At the r2SCAN level, AgRu(SO₄)₂ in C2/m, #12 shows a bulk modulus of 53 GPa. At the r2SCAN level, the (213) surface plane of NiBe₃ in I4/mmm, #139 (non-spin-polarized) shows a work function of 4.9 eV. At the r2SCAN level, Mg₂ZnO₃ in P-3m1, #164 shows a volume of 9 Å³ per atom. At the r2SCAN level, interstitial H in Ni5Pd in Cmmm shows a binding energy of one added H atom of -0.15 eV, a volume that one added H atom takes up of 1.8 Å³, a change of the cell's net moment with one H atom added of -0.65 μB and a net moment lost on adding one H atom of 0.65 μB. According to r2SCAN, LiGeS in R-3m, #166 has a volume of 20 Å³ per atom. According to r2SCAN+rVV10, HgNb₂S₄ in R-3m, #166 has a volume of 20 Å³ per atom. At the r2SCAN level, Ni₃IrO₄ in Pm-3m, #221 shows a volume of 10 Å³ per atom. At the r2SCAN+rVV10 level, GdBi₁₅Te₁₅Se₁₆S in P1, #1 (remark: the magnetic order is undecided) shows a largest atomic moment of 7.01 μB.